Simulation summary

elementary step PtCl2* → PtCl* + Cl* on the Si-terminated (011) surface of PtSi (axes b < a < c) by rev-vdW-DF2 (remark: this method missed its lab check; the surface itself rearranges) -> activation barrier from the adsorbed reactant 0.40 eV
the reaction TiCpCl* → Ti(Cp)* + Cl* on Al-terminated Al3Ti(110) by rev-vdW-DF2 (remark: this method missed its lab check) -> activation barrier from the adsorbed reactant 0.38 eV